{"compound": "Al2GaAs3", "space_group": "P3m1", "system": "biaxially strained by +1.2% in the (0001) plane", "method": "r²SCAN", "directional harmonic mean hole mass ⟨1/m_h*⟩⁻¹ [m₀]": 0.242, "E(ε) − E(0) [meV/atom]": 3.403, "average in-plane normal stress (+ tensile, − compressive) [GPa]": 1.987}
{"compound": "Cu2SiS2Te", "space_group": "Imm2", "method": "r²SCAN", "computed band gap [eV]": 0.9}
{"compound": "Sn4VTe10", "space_group": "P-3m1", "method": "TASK", "average DOS within approximately ±0.4 eV of the Fermi level [states/eV per atom]": 0.612, "degree of spin polarisation around E_F [%]": 21.05, "max. atomic spin moment m_s [μ_B]": 2.464}
{"compound": "Al2Ga4PSb5", "space_group": "P3m1", "method": "r²SCAN", "unit cell dimension a [angstrom]": 4.252, "length of lattice vector c [angstrom]": 21.07, "volumetric mass density [g cm⁻³]": 4.897, "mean distance to the closest neighbouring atom [angstrom]": 2.581}
{"compound": "MgCdPbHgSe4", "space_group": "I-4", "system": "at 4.5 GPa", "method": "HSE06", "ΔV/V [%]": -8.040}
{"compound": "VCoTi2Si2", "space_group": "R3m", "method": "GGA-PBEsol", "C13 [GPa]": 88.61, "C33 [GPa]": 244.5, "C44 [GPa]": 75.74, "max. atomic spin moment m_s [μ_B]": 1.054, "Poisson's ratio ν_H in the Hill approximation": 0.294, "longitudinal sound velocity v_l (polycrystalline) [km s⁻¹]": 7.054}
{"compound": "VBa2O3H", "space_group": "Immm", "method": "r²SCAN+rVV10", "volume [Å^3/atom]": 15}
{"compound": "HgAg2Yb3Ge3", "space_group": "Amm2", "method": "HSE06", "average DOS within approximately ±0.4 eV of the Fermi level [states/eV per atom]": 0.564}
{"compound": "Ta2HfC", "space_group": "Cmmm", "method": "PET-MAD-S 1.6 (machine-learned potential)", "volume [Å^3/atom]": 16}
{"compound": "AlNb3ZrN5", "space_group": "Imm2", "method": "GGA-PBEsol", "volume [Å^3/atom]": 10}
{"compound": "In2Sb7", "space_group": "P-31m", "method": "r²SCAN", "ΔE_f [eV per atom]": 0.3}
{"compound": "NiNb2", "space_group": "Fmmm", "system": "Fmm2 atomic arrangement", "method": "HSE06", "computed band gap [eV]": 0.0}
{"compound": "ScTi4Al5", "space_group": "P4/mmm", "method": "GGA-PBEsol", "volumetric mass density [g cm⁻³]": 3.776, "mean distance to the closest neighbouring atom [angstrom]": 2.823, "unit cell dimension a [angstrom]": 2.834, "length of lattice vector c [angstrom]": 20.33, "average nearest-neighbor distance at the 12-coordinate Al site [angstrom]": 2.848}
{"compound": "Hf2ZnAl", "space_group": "Pmmm", "method": "LDA", "average DOS within approximately ±0.2 eV of the Fermi level [states/eV per atom]": 0.671, "mean Fermi speed [10⁵ m/s]": 3.733}
{"compound": "Al4ZnAs4Se", "space_group": "R3m", "method": "optB86b-vdW", "volume [Å^3/atom]": 23}
{"compound": "SrHOBr", "space_group": "P63mc", "method": "GGA-PBEsol", "volume [Å^3/atom]": 20}